Crystal, Symmetry, System, Method, Remark, Result
theta-Al2O3, C2/m, "interstitial H, in the lowest form on its migration path", r2SCAN meta-GGA, not checked against measurements, "lowest principal value of the elastic dipole (positive if it expands the crystal) (charge +1, Fermi level at the valence band top) -0.8 eV; middle principal value of the elastic dipole (positive if it expands the crystal) (charge +1, Fermi level at the valence band top) 3.5 eV; highest principal value of the elastic dipole (positive if it expands the crystal) (charge +1, Fermi level at the valence band top) 6.0 eV"
diamond cubic silicon, Fd-3m, "single vacancy (V_Si), most stable configuration of each charge state", r2SCAN meta-GGA, the spin is unsure, lowest principal value of the elastic dipole (positive if it expands the crystal) (charge 0) -18.7 eV; middle principal value of the elastic dipole (positive if it expands the crystal) (charge 0) -18.7 eV; highest principal value of the elastic dipole (positive if it expands the crystal) (charge 0) 0.6 eV
bixbyite In2O3, Ia-3, "N on O's site next to a vacancy of O, in the lowest form on its migration path", r2SCAN meta-GGA, a rival form or path lies close; not checked against measurements, "lowest principal value of the elastic dipole (positive if it expands the crystal) (charge +1, Fermi level at the valence band top) 2.7 eV; middle principal value of the elastic dipole (positive if it expands the crystal) (charge +1, Fermi level at the valence band top) 4.4 eV; highest principal value of the elastic dipole (positive if it expands the crystal) (charge +1, Fermi level at the valence band top) 6.6 eV"
theta-tantalum nitride, P-6m2, Au incorporated on the Ta sublattice (Au_Ta), GGA-PBEsol, not checked against measurements, lowest principal value of the elastic dipole (positive if it expands the crystal) 0.9 eV; middle principal value of the elastic dipole (positive if it expands the crystal) 10.2 eV; highest principal value of the elastic dipole (positive if it expands the crystal) 10.2 eV
InGaZnO4, P2/m, "interstitial Br, with its cations ordered, in the lowest form on its migration path", GGA-PBEsol, a rival form or path lies close; not checked against measurements, "lowest principal value of the elastic dipole (positive if it expands the crystal) (charge +1, Fermi level at the valence band top) 19.4 eV; middle principal value of the elastic dipole (positive if it expands the crystal) (charge +1, Fermi level at the valence band top) 26.5 eV; highest principal value of the elastic dipole (positive if it expands the crystal) (charge +1, Fermi level at the valence band top) 35.5 eV"
monoclinic HfO2, P21/c, "N on O's site next to Ti on Hf's site, in its lowest form at each charge", HSE06 hybrid DFT, not checked against measurements, "lowest principal value of the elastic dipole (positive if it expands the crystal) (charge +3, Fermi level at the valence band top) -6.9 eV; middle principal value of the elastic dipole (positive if it expands the crystal) (charge +3, Fermi level at the valence band top) 2.9 eV; highest principal value of the elastic dipole (positive if it expands the crystal) (charge +3, Fermi level at the valence band top) 8.4 eV"
wurtzite GaN, P63mc, "Al on Ga's site next to F on N's site, in its lowest form at each charge", DD-r2SCAN, not checked against measurements, lowest principal value of the elastic dipole (positive if it expands the crystal) (charge 0) -4.9 eV; middle principal value of the elastic dipole (positive if it expands the crystal) (charge 0) 5.4 eV; highest principal value of the elastic dipole (positive if it expands the crystal) (charge 0) 13.6 eV
zinc-blende Si0.5Ge0.5, -, "vacancy on the Si sublattice (V_Si), ordered alloy, lowest-energy configuration for each charge state", DD-r2SCAN, the spin is unsure; not checked against measurements, "lowest principal value of the elastic dipole (positive if it expands the crystal) (charge -1, Fermi level at the valence band top) -6.7 eV; middle principal value of the elastic dipole (positive if it expands the crystal) (charge -1, Fermi level at the valence band top) -6.7 eV; highest principal value of the elastic dipole (positive if it expands the crystal) (charge -1, Fermi level at the valence band top) -4.9 eV"
diamond-cubic germanium, Fd-3m, "C in an interstitial position (C_i), most stable configuration of each charge state", HSE06 hybrid DFT, -, "lowest principal value of the elastic dipole (positive if it expands the crystal) (charge +1, Fermi level at the valence band top) -2.4 eV; middle principal value of the elastic dipole (positive if it expands the crystal) (charge +1, Fermi level at the valence band top) 7.4 eV; highest principal value of the elastic dipole (positive if it expands the crystal) (charge +1, Fermi level at the valence band top) 14.5 eV"
4H-SiC, P63mc, "vacancy of C, in its lowest form at each charge", DD-r2SCAN, not checked against measurements, "lowest principal value of the elastic dipole (positive if it expands the crystal) (charge +1, Fermi level at the valence band top) -5.5 eV; middle principal value of the elastic dipole (positive if it expands the crystal) (charge +1, Fermi level at the valence band top) -5.3 eV; highest principal value of the elastic dipole (positive if it expands the crystal) (charge +1, Fermi level at the valence band top) 6.2 eV"
khatyrkite (copper dialuminide), -, Ga incorporated on the Al sublattice (Ga_Al), GGA-PBEsol, not checked against measurements, lowest principal value of the elastic dipole (positive if it expands the crystal) 0.0 eV; middle principal value of the elastic dipole (positive if it expands the crystal) 0.3 eV; highest principal value of the elastic dipole (positive if it expands the crystal) 0.4 eV
fcc iridium, Fm-3m, "vacancy–Pt complex (V_Ir–Pt_Ir), in the energetically most favorable arrangement on its migration route", RPBE, the same calculation in PBEsol missed its lab check, lowest principal value of the elastic dipole (positive if it expands the crystal) -9.1 eV; middle principal value of the elastic dipole (positive if it expands the crystal) -8.9 eV; highest principal value of the elastic dipole (positive if it expands the crystal) -8.7 eV